According to r2SCAN, As4CuLa2Pd3 (P-4m2) has a reflectivity for light of wavelength 450 nm of 47 %, a reflectivity for light of wavelength 550 nm of 46 %, a reflectivity for light of wavelength 633 nm of 42 % and a reflectivity for light of wavelength 650 nm of 41 %. According to r2SCAN, Zn13Ga3 (Amm2) has an ε1 at 633 nm of 2.0 and an optical dielectric constant (imaginary part, 633 nm) of 20. At the r2SCAN level, ScZr2Zn9 (R-3m) shows a magnetic moment at the Sc site of 0.16 Bohr magnetons and a magnetic moment at the Zr site of 0.57 Bohr magnetons. According to r2SCAN, HfNb3O24P6 (R3) has an occupation n_2p per O atom of 4.9 and an occupied O 2p band centre relative to the VBM of -6.25 eV.